Formula & Case & Theory & Remark & Charge state of lowest formation energy over the whole Si band gap [e] \\
\hline
a Si dangling bond (backed by three O) with added H near the interface of SiO2 on Si(111) & 4.8 Å into the amorphous SiO2 from interface 2 & HISS & one site in one model; shallow levels aren't counted; a lower structure may be missing & 0.00 \\
complex of F with a Si dangling bond (three Si neighbors) in the vicinity of the Si(001)/Al$_{2}$O$_{3}$ interface & 0.9 Å into the Si from interface 1, the upper (001) face of Si against Al2O3 & HISS & one site in one model; shallow levels aren't counted; a lower structure may be missing; the passivant also bonds to other atoms & 0.00 \\
a Si dangling bond (backed by two Si and one O) with added H near the interface of HfO2/SiO2 on Si(001) (model 2) & 0.6 Å into the Si from interface 4, the lower (001) face of Si against SiO2 & HISS & one site in one model; shallow levels aren't counted; a lower structure may be missing & 0.00 \\